HSE06 predicts that In on Al's site near the interface of Al2O3 on As-terminated In0.5Ga0.5As(001) (0.2 Å into the amorphous Al2O3 from interface 1, the upper As-terminated (001) face of In0.5Ga0.5As against Al2O3, at a site bonded to 1 As + 4 O) (remark: one site in one model; this method missed its lab check) has an isotropic As-75 hyperfine coupling of the atom with the most spin (charge state -1) of 541.3 MHz.